First-principles data

According to DFT-LDA, NNiTh2 (Cmcm) has a shear modulus of 43 GPa and a Young's modulus of 116 GPa.